DFT results

Task: estimate the r2SCAN with HSE06 band edges result for an O-site vacancy in W₂Ba₃O₉ [No. 166] (18h position, fractional coordinates 0.16, 0.84, 0.56, optimal growth conditions for forming this defect) (remark: further charges may be stable; By its imaginary polar vibration the perfect crystal would distort at 0 K, and these numbers are for the undistorted form).
Answer: formation energy with Fermi level in mid gap -1.22 eV

Task: estimate the r2SCAN with HSE06 band edges result for a Zn substitutional on Sc in Sc₂S₃ [No. 70] (Wyckoff site 16g, x = 0.12, y = 0.12, z = 0.04, growth conditions minimizing the defect's E_form) (remark: further charges may be stable).
Answer: formation energy with Fermi level at valence band top (charge +1) 1.43 eV and formation energy with Fermi level at valence band top (charge -1) 2.15 eV

Q: What does r2SCAN+rVV10 with HSE06 band edges give for a Ni substitutional on Cd in CdAg₂SiTeSe₃ [No. 8]?
A: The transition level above valence band (0/-1) is 0.81 eV and the transition level below conduction band (0/-1) is 0.40 eV.

Task: estimate the r2SCAN+rVV10 with HSE06 band edges result for a Bi self-interstitial in Bi₂O₅Te [No. 39] (remark: further charges may be stable).
Answer: transition level above valence band (+3/+1) 1.81 eV and transition level below conduction band (+3/+1) 1.33 eV

Q: What does DFT-r2SCAN give for a neutral Ag vacancy in SrAg4Sb2 [R-3m] (site 6c at 0 0 0.14, Ag-rich)?
A: The unrelaxed formation energy is 0.21 eV and the change of net moment is 0.0 μB.

Task: estimate the DFT-r2SCAN result for the (001) face of SrP₇ [No. 14] (outermost layer P, subsurface P, P, P, P and P).
Answer: tensile surface stress averaged over directions 0.2 N/m

Q: What does r2SCAN with HSE06 band edges give for a N substitutional on O in RbSn₂P₃O₁₂ [No. 148] (18f (0.09, 0.86, 0.7))?
A: The emission width at 300 K (hole capture at charge -1) is 0.80 eV.

Task: estimate the r2SCAN+rVV10 result for a random alloy of Hg0.971Sr0.029Se [F-43m].
Answer: mean nearest neighbour distances (Hg–Se) 2.66 Å and mean nearest neighbour distances (Sr–Se) 2.95 Å